melt-quenched amorphous B27Co45Fe10Y18; r2SCAN meta-GGA (remark: a learned potential made the glass; the density missed its lab check); mean coordination by solid-angle shells: 11.350; mean bond length by solid-angle shells: 2.573 Å
BaGa2O4 (P6322), hole carriers; HSE06 + SOC (remark: The holes are so heavy that they may hop rather than move in bands, which the calculation assumes); Seebeck coefficient (1e+18 cm⁻³ doping, 900 K): 921 μV/K; Seebeck coefficient (1e+19 cm⁻³ doping, 900 K): 723 μV/K; Seebeck coefficient (1e+20 cm⁻³ doping, 900 K): 524 μV/K; Seebeck coefficient (1e+21 cm⁻³ doping, 900 K): 326 μV/K
MoRhP (Pnma); r2SCAN meta-GGA; lowest unscreened intraband plasma energy over electric-field directions: 1.91 eV; lowest volume plasmon energy Ep: 23.80 eV; spectral width of the hyperbolic regime: 0.00 eV
Cu2Cr3TiS8 (R-3m); r2SCAN + SOC; μ_orb of Cr (spins ∥ c): -0.016 μB; μ_orb of Cr (spins ∥ a): -0.017 μB
cubic K2PdCl6 (111)/rhombohedral Bi2Te2Se (0001) heterojunction; r2SCAN+rVV10 with HSE06 band edges (remark: this method missed its lab check); conduction-band edge of K2PdCl6 above that of Bi2Te2Se: 0.12 eV
orthorhombic Rb2S3 (010)/kesterite Cu2ZnSnS4 (001) heterojunction; r2SCAN+rVV10 with HSE06 band edges; valence-band edge of Rb2S3 above that of Cu2ZnSnS4: -0.49 eV; conduction-band edge of Rb2S3 above that of Cu2ZnSnS4: 0.58 eV
ScNbCoRu (P4mm); r2SCAN + SOC; μ_orb of Ru (spins ∥ a): 0.000 μB
ZrIr2Zn (P4/mmm); r2SCAN meta-GGA; EFG tensor eigenvalue Vzz for Ir: 22.7 ×10²¹ V/m²; Ir quadrupolar asymmetry parameter ηQ: 0.18
KPb2OsO6 (P21/c); r2SCAN meta-GGA; EFG tensor eigenvalue Vzz for Os: 5.85 ×10²¹ V/m²; Os quadrupolar asymmetry parameter ηQ: 0.59; modulus of the osmium nuclear quadrupole coupling e²Qq/h: 122 MHz; frequency of the uppermost Os NQR line: 64.2 MHz
Fe2PaO4 (C2/m); HSE06 hybrid DFT; magnitude of the largest Fe magnetic moment within atomic spheres: 3.31 μB
CuMnIrO6 (P-1); r2SCAN meta-GGA; Weiss constant θ: -198 K
Ba6AgN3 (P-1); r2SCAN+rVV10; minimum barium–nitrogen bond distance d_min: 2.70 Å; minimum silver–barium bond distance d_min: 3.35 Å
YZrIr4 (F-43m); r2SCAN meta-GGA; EFG tensor eigenvalue Vzz for Ir: -21.9 ×10²¹ V/m²; Ir quadrupolar asymmetry parameter ηQ: 0.00; modulus of the iridium nuclear quadrupole coupling e²Qq/h: 432 MHz; frequency of the uppermost Ir NQR line: 216 MHz
V4AuGaN2 (P-6m2); r2SCAN meta-GGA; EFG tensor eigenvalue Vzz for Au: -18.4 ×10²¹ V/m²; Au quadrupolar asymmetry parameter ηQ: 0.00; modulus of the gold nuclear quadrupole coupling e²Qq/h: 244 MHz; frequency of the uppermost Au NQR line: 122 MHz
La2Co3RuAs4 (P-4m2); r2SCAN + SOC; orbital magnetic moment of lanthanum with spins along the b axis: -0.004 μB
LaZrAu2Ga2 (P-6m2); r2SCAN meta-GGA; universal anisotropy: 0.29